First-principles data

Within r2SCAN, copper indium oxide in C2/m, #12 is found to have a VRH shear modulus G of 38.19 GPa, a polycrystalline Young's modulus (Hill) of 105.0 GPa, a Voigt-Reuss-Hill Poisson ratio ν$_{VRH}$ of 0.375, a v$_L$ (polycrystal) of 5.482 km/s, a transverse elastic wave velocity in the polycrystal of 2.453 km/s and a Debye characteristic temperature from elastic data of 343.8 K.
In4AlAs3Sb2 in R3m (-0.75% biaxial strain in the (0001) plane) was studied in PBEsol, where its minimum optical phonon frequency ω$_{min}$ at the Γ point (imaginary modes negative) equals 26.37 cm⁻¹.
Within r2SCAN, PtCoNi2Si2 in P4mm (remark: doubtful: a missing or small moment may come from starting with too little spin, or none; without LO-TO splitting) is found to have a highest Γ-point phonon frequency of 489 cm⁻¹.
Within vdW-DF3-opt2, B2 ruthenium aluminide (biaxially strained by +1.5% in the (110) plane) is found to have a minimum optical phonon frequency ω$_{min}$ at the Γ point (imaginary modes negative) of 282.9 cm⁻¹.
Ba$_2$MnZn$_2$P$_2$O$_2$ in I4/mmm, #139 (in the Ba$_2$MnZn$_2$As$_2$O$_2$ lattice) was studied in HSE06, where its net magnetic moment μ equals 0.55 μ_B/atom.
Be4IrAl in F-43m was studied in MS-B86bl, where its formation enthalpy equals -0.60 eV atom⁻¹.
BaCuInSn in R3m was studied in PBEsol (remark: without LO-TO splitting), where its highest Γ-point phonon frequency equals 167 cm⁻¹.
Co$_2$Pt$_3$Cu in P4/mmm, #123 was studied in LDA, where its calculated VBM–CBM gap equals 0.00 eV.